With HISS, we obtain for Re₆AlGe [Pm3̄] a Poisson's ratio (Voigt–Reuss–Hill average) of 0.345, a vL (polycrystal) of 5.340 km s⁻¹, a S-wave velocity of the polycrystalline material of 2.598 km s⁻¹ and an elastic Debye temperature θD of 358.1 K.

With PBEsol, we obtain for YTaAl₄ [F4̄3m] a Poisson's ratio (Voigt–Reuss–Hill average) of 0.222, a vL (polycrystal) of 6.077 km s⁻¹, a S-wave velocity of the polycrystalline material of 3.635 km s⁻¹ and an elastic Debye temperature θD of 461.7 K.

Calculations on RbNaTa₂O₆ [Fm3̄m] with PBEsol yield a Poisson's ratio (Voigt–Reuss–Hill average) of 0.245, a vL (polycrystal) of 7.084 km s⁻¹, a S-wave velocity of the polycrystalline material of 4.117 km s⁻¹ and an elastic Debye temperature θD of 582.8 K.

Calculations on FrAgHgS₂ [I4̄m2] with PBEsol (remark: doubtful: two programs disagree under PBEsol) yield a Poisson's ratio (Voigt–Reuss–Hill average) of 0.367, a S-wave velocity of the polycrystalline material of 1.101 km s⁻¹ and an elastic Debye temperature θD of 124.5 K.

With PBEsol, we obtain for Mg₃InN [Pm3̄m] a Poisson's ratio (Voigt–Reuss–Hill average) of 0.240, a vL (polycrystal) of 5.806 km s⁻¹, a S-wave velocity of the polycrystalline material of 3.396 km s⁻¹ and an elastic Debye temperature θD of 440.3 K.

With PBEsol, we obtain for CsCl-type RhMg a Poisson's ratio (Voigt–Reuss–Hill average) of 0.287, a vL (polycrystal) of 5.467 km s⁻¹, a S-wave velocity of the polycrystalline material of 2.987 km s⁻¹ and an elastic Debye temperature θD of 405.3 K.

Calculations on Rb₂Pt [Fm3̄m] with PBEsol yield a Poisson's ratio (Voigt–Reuss–Hill average) of 0.307, a vL (polycrystal) of 2.171 km s⁻¹, a S-wave velocity of the polycrystalline material of 1.145 km s⁻¹ and an elastic Debye temperature θD of 112.9 K.

Calculations on Zr₂RhP [Amm2] with PBEsol yield a Poisson's ratio (Voigt–Reuss–Hill average) of 0.336, a vL (polycrystal) of 5.743 km s⁻¹, a S-wave velocity of the polycrystalline material of 2.856 km s⁻¹ and an elastic Debye temperature θD of 369.3 K.

With PBEsol, we obtain for Na₂ScMnSe₄ [P2/m] a Poisson's ratio (Voigt–Reuss–Hill average) of 0.275, a vL (polycrystal) of 4.250 km s⁻¹, a S-wave velocity of the polycrystalline material of 2.368 km s⁻¹ and an elastic Debye temperature θD of 282.1 K.

With PBEsol+D3, we obtain for Mg₃Te₂Cl₂ [I2₁3] a Poisson's ratio (Voigt–Reuss–Hill average) of 0.374, a vL (polycrystal) of 3.717 km s⁻¹, a S-wave velocity of the polycrystalline material of 1.666 km s⁻¹ and an elastic Debye temperature θD of 193.9 K.

Calculations on SrYAl₄ [F4̄3m] with LDA yield a Poisson's ratio (Voigt–Reuss–Hill average) of 0.207, a vL (polycrystal) of 6.042 km s⁻¹, a S-wave velocity of the polycrystalline material of 3.673 km s⁻¹ and an elastic Debye temperature θD of 440.4 K.

Calculations on NbW₂Pt₃ [P4/mmm] with PBEsol yield a Poisson's ratio (Voigt–Reuss–Hill average) of 0.285, a vL (polycrystal) of 5.142 km s⁻¹, a S-wave velocity of the polycrystalline material of 2.817 km s⁻¹ and an elastic Debye temperature θD of 376.5 K.

Calculations on BaSiF₆ [Fm3̄m] with N12 yield a Poisson's ratio (Voigt–Reuss–Hill average) of 0.338.

Calculations on TiPtSi [F4̄3m] with PBEsol yield a Poisson's ratio (Voigt–Reuss–Hill average) of 0.319, a vL (polycrystal) of 5.559 km s⁻¹, a S-wave velocity of the polycrystalline material of 2.864 km s⁻¹ and an elastic Debye temperature θD of 374.4 K.

Calculations on LaAu₃B [Pm3̄m] with HSE06 yield a Poisson's ratio (Voigt–Reuss–Hill average) of 0.431, a vL (polycrystal) of 3.317 km s⁻¹, a S-wave velocity of the polycrystalline material of 1.156 km s⁻¹ and an elastic Debye temperature θD of 146.4 K.

With PBEsol, we obtain for NiLi₇ [Fm3̄m] a Poisson's ratio (Voigt–Reuss–Hill average) of 0.323.